α-cristobalite SiO2(101) with 4.9 single silanols per nm², surface O atom (bonded to Si, and to Hf of the adsorbate; 0.4 Å below the adsorbate-free surface's top heavy atom) beside the adsorbed product of the step O-Hf(C5H5)(NMe2)2* + H2O → O-Hf(C5H5)(NMe2)(OH)* + HNMe2 (earlier: HfCp(NMe2)3 binds at O-H and loses NMe2 as HNMe2), coverage 0.61 per nm² / r2SCAN+rVV10 (remark: the product may have lower forms) / oxygen–silicon bond length: 1.60 Å / O–Hf bond length to the adsorbate: 1.98 Å